DFT results

r2SCAN+rVV10 predicts that the band of the antisymmetric C-H stretch of CH3 bonded to C (2 modes per cell) at the reacting site after the step O-MoCl4* + AlEt3 → O-MoEtCl3* + AlEt2Cl (earlier: MoCl5 binds at O-H and loses Cl as HCl) on α-cristobalite SiO₂(101) slab bearing 4.9 single silanols (≡Si-OH) per square nanometer of surface (cell area 1.6 nm²) (remark: such values missed their lab check in r2SCAN+rVV10; the product may have lower forms) has an intensity-weighted band center in the harmonic approximation of 3086 1/cm, a fundamental frequency in the Morse oscillator model of 2956 1/cm and an ω_harm (D in place of H) of 2282 1/cm.